- NbAu2 in Immm: DFT-r2SCAN DOS within ~0.2 eV of EF 0.476 states/eV per atom, average vF 4.335 10⁵ m/s, direction-averaged Drude plasma frequency 4.356 eV, direction-averaged ρλ 16.79 10⁻¹⁶ Ω m²
- ordered Hf0.5Zr0.5GeO4 in #8, at 10 GPa: DFT-PBEsol computed min. direct gap 4.247 eV
- V2BaKO6 in #225: DFT (LDA) (remark: doubtful: it includes the strain energy of another functional's geometry) formation energy per atom -2.83 eV/atom
- NbBiBa2O6 in #12: DFT-r2SCAN me* 0.53 m_0
- ordered Ca2Mg0.5Zn0.5O3 in #12: BEEF-vdW mean atomic volume 12.8 Å^3/atom
- WSe3 in #204, biaxially strained by -2% in the (001) plane: MACE-MPA-0 (machine-learned potential) (remark: without LO-TO splitting) maximum zone-center phonon frequency (no LO-TO splitting) 243 cm⁻¹
- Al4GaInP2As4 in #8: DFT-r2SCAN (remark: without LO-TO splitting) maximum zone-center phonon frequency (no LO-TO splitting) 434 cm⁻¹
- NbAs in I41md, +1% biaxial strain in the (110) plane: CHGNet 0.3.0 (machine-learned potential) strain-induced change in total energy 1.573 meV/atom, average in-plane stress (tensile positive) 1.310 GPa
- Pd2Si in P-62m: AM05 formation energy per atom -0.79 eV/atom; vs observed: formation enthalpy -240 kJ/mol (298 K)
- ordered Mg0.5Zn0.5Se in #160, biaxially strained by +3% in the (0001) plane: DFT-r2SCAN lattice parameter a 4.222 Å, cell parameter along the c axis 19.74 Å, crystallographic density Dx 4.047 g/cm^3, average nearest-neighbor distance 2.508 Å, shortest Mg nearest-neighbour distance 2.570 Å, longest Mg–neighbour distance in the first coordination sphere 2.579 Å
- PtCa2H4 in #139: DFT-PBEsol (remark: without LO-TO splitting) maximum zone-center phonon frequency (no LO-TO splitting) 2001 cm⁻¹
- rock-salt NbC in Fm-3m, +1% biaxial strain in the (110) plane: DFT (LDA) DOS within ~0.2 eV of EF 0.369 states/eV per atom, average vF 7.940 10⁵ m/s, direction-averaged Drude plasma frequency 7.375 eV, direction-averaged ρλ 7.293 10⁻¹⁶ Ω m², strain-induced change in total energy 4.354 meV/atom, average in-plane stress (tensile positive) 6.282 GPa
- antiperovskite Ca3SnO in Pm-3m, -4.5% uniaxial strain along [111]: r2SCAN0 computed energy gap 1.17 eV
- InAlWO6 in P-31c, +3% biaxial strain in the (0001) plane: MACE-MPA-0 (machine-learned potential) mean atomic volume 11.8 Å^3/atom
- Ga2AlAs3 in I-4m2, +2% biaxial strain in the (001) plane: DD-RSH-CAM computed min. direct gap 1.344 eV
- CdMgSrN2 in #107, in the SrMgZnN2 lattice: DFT-PBEsol computed min. direct gap 0.460 eV
- thortveitite-type In2Si2O7: DFT-PBEsol bulk modulus B 162 GPa
- Sc2S3 in #148: DFT-PBEsol total (electronic + ionic) dielectric constant 21.0
- BiLuO4 in #15: DFT-r2SCAN directionally averaged hole effective mass (harmonic mean) 2.968 m_0
- Ag3Sc2 in #139: DFT-r2SCAN min. optical phonon freq. at Γ (imag. as negative) 89.70 cm⁻¹, phonon-limited resistivity along the c axis at 300 K 20.81 uOhm cm, λep 0.316, electron mean free path (EMFP) at 300 K 6.881 nm
- BiSeI in #12: rev-vdW-DF2 bulk modulus B 21 GPa
- Cr3MnGa2 in P4mm: DFT-HSE06 bulk modulus B 216 GPa
- SnCdK2S4 in #121: PET-MAD-S 1.6 (machine-learned potential) elastic stiffness constant C44 11.39 GPa, Poisson's ratio from the Hill-averaged bulk and shear moduli 0.262, aggregate compressional wave velocity VP 3.656 km s⁻¹, speed of sound (shear waves, polycrystal) 2.076 km s⁻¹, Debye characteristic temperature from elastic data 233.2 K
- Zn4SSe3 in Cm: MACE-MPA-0 (machine-learned potential) formation energy per atom -0.74 eV/atom
- ordered CdGe0.5Si0.5N2 in #82: GW (G0W0 from r2SCAN) computed energy gap 2.58 eV
- CrW3Si2C6 in #156: MACE-MPA-0 (machine-learned potential) formation energy per atom 0.28 eV/atom
- AgAl in Cmcm, on the lattice of AgSn: DFT-r2SCAN DOS within ~0.2 eV of EF 0.362 states/eV per atom, average vF 9.957 10⁵ m/s, direction-averaged Drude plasma frequency 7.220 eV, direction-averaged ρλ 11.13 10⁻¹⁶ Ω m²
- TlNaTeSe4 in #8: DFT-PBEsol (remark: without LO-TO splitting) maximum zone-center phonon frequency (no LO-TO splitting) 226 cm⁻¹
- PbSb2O6-type SrSb2O6: HSE06+BSE binding energy Eb of the lowest-energy direct exciton 0.759 eV, first bright exciton energy EX 4.509 eV, refractive index at λ = 589 nm from the Bethe–Salpeter equation 1.926
- ordered Al0.6In0.4P0.8Sb0.2 in #1: DFT-PBEsol orientationally averaged electronic relative permittivity εr,∞ 10.30, isotropically averaged refractive index n(λ → ∞) 3.210
- VRbCl6 in #216: DFT-HSE06 computed min. direct gap 2.082 eV
- BaSbAs in P3m1: r2SCAN+D3(BJ) (remark: doubtful) average vF 6.611 10⁵ m/s